[r2SCAN] Ca₂AlN₄ in I4/mmm, No. 139, cell parameters taken from Ca₂AlO₄: density of states within about 0.2 eV of the Fermi level = 0.740 states/eV per atom
[PBEsol] distrontium cuprate (Sr₂CuO₃) in Immm, No. 71, under biaxial strain of +2.4% in the (001) plane: density of states within about 0.2 eV of the Fermi level = 0.113 states/eV per atom, energy relative to the unstrained cell = 8.998 meV/atom, mean in-plane stress, positive in tension = 4.021 GPa
[r2SCAN] MgPdInSn in P3m1, No. 156: density of states within about 0.2 eV of the Fermi level = 0.338 states/eV per atom, mean Fermi velocity = 8.614 10⁵ m/s, Drude plasma energy (mean over directions) = 5.647 eV, Drude plasma energy (in the basal plane) = 5.955 eV, Drude plasma energy (along c) = 4.972 eV, resistivity times mean free path, ρλ (mean over directions) = 14.76 10⁻¹⁶ Ω m²
[BEEF-vdW] PbWF₆ in R3̄, No. 148: density of states within about 0.2 eV of the Fermi level = 1.870 states/eV per atom
[r²SCAN+SOC] TlSiTe₃ in C2/m, No. 12: density of states within about 0.2 eV of the Fermi level = 0.297 states/eV per atom
[r²SCAN+rVV10] Ti₆InBi in Pm3̄, No. 200: density of states within about 0.2 eV of the Fermi level = 1.569 states/eV per atom
[vdW-DF-C09] Pt₃Ni₂Cu in P4/mmm, No. 123: density of states within about 0.2 eV of the Fermi level = 1.403 states/eV per atom, spin polarisation near the Fermi level = -28.70 %, largest spin moment on one atom = 0.564 μB
[LDA] TaNb₃CN₃ in P3m1, No. 156: density of states within about 0.2 eV of the Fermi level = 0.356 states/eV per atom
[HISS] CdFe2SiP in I4mm: density of states within about 0.2 eV of the Fermi level = 0.504 states/eV per atom
[BEEF-vdW] LaMgGa₂Al in I4̄m2, No. 119: density of states within about 0.2 eV of the Fermi level = 0.536 states/eV per atom
[LDA] PdAuNiSn₂ in P3m1, No. 156: density of states within about 0.2 eV of the Fermi level = 0.404 states/eV per atom
[mBEEF] C15 TaV2 in Fd-3m, -3% uniaxial strain along [110]: density of states within about 0.2 eV of the Fermi level = 1.325 states/eV per atom, energy relative to the unstrained cell = 3.753 meV/atom, uniaxial stress, positive in tension = -3.676 GPa
[r²SCAN+SOC] SrMgZnGa2 in I-4m2: density of states within about 0.2 eV of the Fermi level = 0.395 states/eV per atom
[PBEsol] Ca₄Cu₃AuGa₂ in Cm, No. 8, (001)-plane biaxial strain: +2%, cell clamped out of plane: density of states within about 0.2 eV of the Fermi level = 0.536 states/eV per atom, energy relative to the unstrained cell = 6.796 meV/atom, mean in-plane stress, positive in tension = 2.492 GPa
[HISS] L1₂-ordered Pt₃Ag: density of states within about 0.2 eV of the Fermi level = 0.633 states/eV per atom
[SG4] CaRhAl₄Si₂ in P4/mmm, No. 123: density of states within about 0.2 eV of the Fermi level = 0.197 states/eV per atom
[AM05] Mn₂GaBi₃ in P4̄m2, No. 115: density of states within about 0.2 eV of the Fermi level = 0.671 states/eV per atom, spin polarisation near the Fermi level = -42.31 %, largest spin moment on one atom = 3.603 μB
[LDA] TiSeTe in P-3m1: density of states within about 0.2 eV of the Fermi level = 0.431 states/eV per atom
[MN12-L] CrB-type VB in Cmcm, -2.4% uniaxial strain along [010], other dimensions held: density of states within about 0.2 eV of the Fermi level = 0.265 states/eV per atom, mean Fermi velocity = 4.073 10⁵ m/s
[LDA] PdIn₂ in Fm3̄m, No. 225: density of states within about 0.2 eV of the Fermi level = 0.366 states/eV per atom, mean Fermi velocity = 11.95 10⁵ m/s, shear modulus (Hill average) = 28.78 GPa, Young's modulus (Hill average) = 79.01 GPa, elastic constant C11 = 138.2 GPa, elastic constant C12 = 85.81 GPa
[AM05] LaCu₂Ga in R3̄m, No. 166: density of states within about 0.2 eV of the Fermi level = 0.700 states/eV per atom, mean Fermi velocity = 4.065 10⁵ m/s
[r²SCAN+rVV10] Ti₃S₂Se₃Te in P3m1, No. 156, +3.6% shear deformation between [112̄0] and [11̄00]: density of states within about 0.2 eV of the Fermi level = 0.295 states/eV per atom, energy relative to the unstrained cell = 4.341 meV/atom, shear stress = 1.690 GPa
[rVV10] hafnium triselenide (HfSe₃) in P2₁/m, No. 11, -1.5% uniaxial strain parallel to [010]: density of states within about 0.2 eV of the Fermi level = 0.116 states/eV per atom, energy relative to the unstrained cell = 2.138 meV/atom, uniaxial stress, positive in tension = -1.762 GPa
[LDA] W₂SiGe₃ in C2, No. 5, cell parameters taken from Ti₂SiGe₃: density of states within about 0.2 eV of the Fermi level = 0.389 states/eV per atom